Computed values

| formula | space group | system | functional | result |
|---|---|---|---|---|
| Ba₂Ag₂HfSe₅ | C2/m, No. 12 | - | an optimally tuned hybrid with spin-orbit coupling | calculated VBM–CBM gap 1.25 eV |
| Pd₇In₅ | C2/m, No. 12 | (010)-oriented surface | r2SCAN meta-GGA | work function Φ 4.51 eV |
| TiSiO₄ | F4̄3m, No. 216 | - | r2SCAN meta-GGA | shear modulus μ 28 GPa; modulus of elasticity in tension 77 GPa |
| LaCoAl₃Si | Pmma, No. 51 | - | r2SCAN meta-GGA | volumetric mass density 4.79 g/cm3; energy relative to competing phases 148 meV per atom; E_coh 4.46 eV/atom; electronic DOS g(EF) 0.50 per eV per atom |
| Ag2HgGeSe2S2 | C2 | As on S's site | r2SCAN+rVV10, against HSE06's band edges | donor level below the CBM 0.66 eV; acceptor ionization energy ΔEA from the valence band edge 0.77 eV; depth ΔE of the deepest defect level from the closer of Ec and Ev 0.43 eV; defect-related photoluminescence (PL) peak energy 0.53 eV; defect capture barrier Eb (classical) 0.28 eV |
| CaSn(BO₃)₂ | R3̄, No. 148 | (101̄7)-oriented surface | r2SCAN meta-GGA | surface energy per unit area 1.05 J m-2 |
| TiTaTc₂ | Fm3̄m, No. 225 | - | r2SCAN meta-GGA | incompressibility 244 GPa |
| Ag₈BiZn₁₆Ga₇S₃₂ | I4̄2m, No. 121 | - | r2SCANh | calculated VBM–CBM gap 2.11 eV |